Compound & Case & Functional & Remark & Shortest bond length Ru-Al [Å] & Longest bond length Ru-Al [Å] & Shortest bond length Ru-Ru [Å] & Longest bond length Ru-Ru [Å] & Bond length Ru-O (to the adsorbate) [Å] & Bond length Ru-Si (to the adsorbate) [Å] \\
\hline
bare RuAl(110) & surface Ru atom (bonded to 6 Al and 4 Ru, and to O and Si of the adsorbate; 0.2 Å above the adsorbate-free surface's top heavy atom) beside reacted Si(OEt)4 (split into C6H15O3Si (on Al and Ru) and C2H5O (on Al and Ru)), coverage 1.00 per nm² & r2SCAN+rVV10 & other products may be lower & 2.53 & 2.74 & 2.88 & 3.09 & 2.28 & 2.35 \\